Computed values

Sn<sub>3</sub>GeO<sub>8</sub> [P-4m2, tetragonal], +1% isotropic strain within the (110) plane | WC | calculated band gap: 0.94 eV